First-principles data

interface-adjacent O vacancy for o-HfO2(100) on a-SiO2, 5.8 Å inside o-HfO2 from interface #1, site with 3 Hf neighbours by DFT-HSE06 (remark: one site in one model; this method missed its lab check) → Et − Ev (+1/0), a-SiO2 4.68 eV, trap depth below the conduction band of amorphous SiO2, +1/0 transition 2.79 eV, (0/-1) charge transition level above the VBM of orthorhombic HfO2 5.32 eV, (0/-1) thermodynamic charge transition level referenced to the conduction-band minimum of orthorhombic HfO2, positive downward 0.71 eV, Et − Ev (0/-1), a-SiO2 5.91 eV, trap depth below the conduction band of amorphous SiO2, 0/-1 transition 1.56 eV